First-principles data

Crystal, Symmetry, Case, Theory, Density of states within about 0.2 eV of the Fermi level [states/eV per atom]
hafnium tungsten nitride HfWN2, P-6m2, "(11-20) facet, film thickness 8.8 Å", vdW-DF-cx, 0.454
lanthanum rhodium germanide LaRhGe3, I4mm, "(100) facet, film thickness 6.6 Å", r2SCAN+rVV10, 0.335
HfTaNbC3, P3m1, -, r2SCAN, 0.260
Sb4As3Br3, C2/m, "2D form, 2L", optB86b-vdW, 0.137